DFT results

Q: What does rev-vdW-DF2 with HSE06 band edges give for a Sn-for-As substitution in CuAu-ordered Ga₀.₅Al₀.₅As (P4̄m2) (ordered alloy, chemical potentials referenced to the elemental phases) (remark: not checked against measurements)?
A: The defect formation energy E^f for a mid-gap Fermi level is 1.93 eV and the defect charge state q (E_F at midgap) is -1 e.

Q: What does r²SCAN give for KNb₄O₅F (P4/mmm) (cell and coordinates from the r²SCAN meta-GGA)?
A: The average carrier speed at the Fermi level is 4.72 ×10⁵ m/s.

Q: What does HSE give for a Si vacancy with added 2 H near the interface of SiO2 on Si(001) (model 3) (3.4 Å on the silicon side of interface no. 1) (remark: one site in one model; shallow levels aren't counted; includes a wider rearrangement of the stack)?
A: The equilibrium charge state at E_F = E_VBM of Si is 2 e and the equilibrium charge state at E_F = E_C in Si is -1 e.

Q: What does HSE06 on r²SCAN geometries (VASP) give for Hf_Si at a triple Shockley stacking fault (3SSF) of type (5,3) on (0001) in carborundum (P6₃mc) (4H phase, Zhdanov symbol read toward the Si-terminated face, defect charge 0, with respect to its quasi-cubic bulk site) (remark: not checked against measurements)?
A: The site energy at 0.9 Å from the fault center toward the anion face (cubic stacking) is 0.194 eV, the site energy at 1.6 Å from the fault center toward the cation face (hexagonal stacking) is 0.216 eV and the site energy at 4.1 Å from the fault center toward the cation face (cubic stacking) is 0.013 eV.

Task: estimate the r²SCAN result for polar orthorhombic HfO₂ (space group 29) with cation-site Ca at 3.12% and compensating O vacancies on 1.56% of the O sublattice ((001) thin film, -1% epitaxial strain, one Hf₃₁CaO₆₃ SQS supercell, lowest unconstrained path found for ferroelectric switching of 32 f.u.) (remark: not checked against measurements; the path passes a structure below both polar states).
Answer: ΔE_sw (switching barrier) 32.3 meV per formula unit

Task: estimate the transition-state theory on RPBE//r²SCAN+rVV10 result for the reaction H* + H* → H2(g) (recombinative desorption) at neighbouring atoms of two dimers in one row (Si-H and Si-H) on H-covered Si(001)-2×1, calculated in a cell of four dimers (1.18 nm² cell) (remark: r2SCAN+rVV10 missed its lab check on barriers).
Answer: log10 of the rate coefficient for crossing the barrier, in s⁻¹, at 400 °C -1.6, log10 of the rate coefficient for crossing the barrier, in s⁻¹, at 600 °C 2.0, log10 of the rate coefficient for crossing the barrier, in s⁻¹, at 800 °C 4.3 and log10 of the rate coefficient for crossing the barrier, in s⁻¹, at 1000 °C 5.9

Q: What does ωB97M-V//r²SCAN+rVV10 give for the reaction AsH3 → AsH2* + H* (with the H going to the surface's O, opening one of the surface's Si-O bonds) on amorphous SiO₂ with 4.1 OH/nm² (1.45 nm² supercell) (remark: not checked against measurements; one patch of a glass that a learned potential made; the slab has a lower form)?
A: The reaction energy before product desorption, relative to the separated reactants is 0.65 eV.

Task: estimate the RPBE + transition-state theory with a kT/h prefactor result for a vacant O site near the interface of (001)-oriented monoclinic HfO₂ on amorphous SiO₂ (2.2 Å into the amorphous SiO2 from interface 1, total charge 0, reaction: among the atoms of Si-Si + HF, a step that breaks Hf-F, O-Si, Si-F, Si-O and Si-H and forms Si-H and Si-F) (remark: one path at one site in one model; a more direct path may be much lower; not checked against measurements).
Answer: log10(k_f/s⁻¹) with zero-point energy correction at 125 °C -7.8, log10(k_f/s⁻¹) with zero-point energy correction at 400 °C 0.9, zero-point-corrected log10 of the reverse reaction rate in s⁻¹ at 125 °C 8.4 and zero-point-corrected log10 of the reverse reaction rate in s⁻¹ at 400 °C 10.5

Task: estimate the ωB97M-V//ωB97X-D3(BJ) result for the gas-phase dissociative ionization e⁻ + W(iPr)F5 → WF5 + iPr⁺ + 2 e⁻ (remark: not checked against measurements).
Answer: 0 K thermochemical threshold energy 9.01 eV

Task: estimate the PBE0-D3(BJ)//ωB97X-D3(BJ) result for the gas-phase dissociative electron attachment e⁻ + InCl2(NH2) → InCl2⁻ + NH2 (remark: not checked against measurements).
Answer: 0 K thermochemical threshold energy -0.43 eV

Task: estimate the r²SCAN result for Ir substituting for Ru at the unstable stacking fault for 1/3[11̄00] slip on (0001) in elemental ruthenium (P6₃/mmc).
Answer: Bader charge on Ir at the site closest to the fault plane -0.44 e, d_NN(Ir), site closest to fault plane 2.641 Å, Bader charge on Ir in the bulk-like region far from the fault -0.43 e, nearest-neighbor distance of Ir far from the fault 2.648 Å and relaxation volume far from the fault 0.6 Å^3

Q: What does harmonic transition-state theory on r²SCAN+rVV10//rev-vdW-DF2 give for the surface dissociation step Si₂H₆(ad) → 2 SiH₃(ad) on NiSi(111), Ni/Si termination (remark: the same calculation in rev-vdW-DF2 missed its lab check on barriers)?
A: The lg(k_fwd/s⁻¹) at 200 °C is 7.5, the lg(k_fwd/s⁻¹) at 300 °C is 8.5, the lg(k_fwd/s⁻¹) at 400 °C is 9.1, the log10 k_b (s⁻¹ per site, unit coverages) at 300 °C is -5.5 and the log10 of the probability of reaction per surface impingement from the gas at 300 °C is -3.2.